Computed values

reaction MoCp2Cl2* + Si(CH3)3* → MoCp2Cl* + SiCl(CH3)3* on Mo(110) by harmonic transition-state theory on optB88-vdW//rev-vdW-DF2 (remark: the same calculation in rev-vdW-DF2 missed its lab check on barriers; the barrier may be far too high, as the path may not begin at the reactant's lowest pose) => lg(kf/s⁻¹) at 200 °C, site-normalised, unit coverages -16.5, lg(kf/s⁻¹) at 300 °C, site-normalised, unit coverages -11.2, lg(kf/s⁻¹) at 400 °C, site-normalised, unit coverages -7.6, log₁₀(k_−1/s⁻¹), reverse step, per site with θ = 1 for each reacting adsorbate, T = 300 °C -26.6
splitting of CH3C(C)CC(CH3)CO* into co-products CH3C(C)CCCH3* and CO* on the (10-11) face of ruthenium by harmonic transition-state theory on r²SCAN+rVV10//rev-vdW-DF2 (remark: the same calculation in rev-vdW-DF2 missed its lab check on barriers) => lg(k_fwd/s⁻¹) at 200 °C 2.2, lg(k_fwd/s⁻¹) at 300 °C 4.3, lg(k_fwd/s⁻¹) at 400 °C 5.8, log₁₀(k_−1/s⁻¹), reverse step, per site with θ = 1 for each reacting adsorbate, T = 300 °C -0.5
the reaction Rh(EtCp)(CO)2* + H* → Rh(CO)2* + EtCpH* on Rh(111), EtCpH: 1-ethylcyclopentadiene by harmonic transition-state theory on rev-vdW-DF2 (remark: this method missed its lab check on barriers; the path may rise further; only an estimate, as no saddle converged) => lg(kf/s⁻¹) at 200 °C, site-normalised, unit coverages 1.3, lg(kf/s⁻¹) at 300 °C, site-normalised, unit coverages 3.4, lg(kf/s⁻¹) at 400 °C, site-normalised, unit coverages 4.9, log₁₀(k_−1/s⁻¹), reverse step, per site with θ = 1 for each reacting adsorbate, T = 300 °C 3.6